Simulation summary

Mg<sub>2</sub>NF(101)/CuGaSe<sub>2</sub>(110) / r2SCAN+rVV10 / work of separation per unit area: 0.990 J/m2 / minimum atom–atom distance between film and substrate: 1.97 Å / interfacial dipole shift: -2.61 eV